First-principles data

Task: estimate the GGA-PBEsol result for diiron silicide [No. 164] (+0.8% uniaxial strain along [0001]).
Answer: lattice constant a 3.877 Å, lattice constant c 4.816 Å, density 7.403 g/cm³, mean distance to the nearest neighbour 2.361 Å, shortest distance from Fe to its first shell of neighbours 2.343 Å and longest distance from Fe to its first shell of neighbours 2.421 Å
When unstrained Fe2Si (hexagonal, P-3m1) is measured, a = 4.05, c = 5.09 Å. When unstrained Fe2Si (phase not stated) is measured, the density is 7 g/cm³.